* CoMn(PO₄)₂ (P2₁/m): r2SCAN+U hole mass along the b-axis 0.60 m0, mh* along a 3.5 m0
* Cs2RbIrCl6 (Fm-3m): r2SCAN+rVV10 E_f -1.74 eV atom⁻¹
* NiRhBi6 (C2/m): r2SCAN+rVV10 mean atomic volume 27.6 Å³/atom
* Ni₃AuSb₈ (R-3): r²SCAN second-order elastic constant C15 2.4 GPa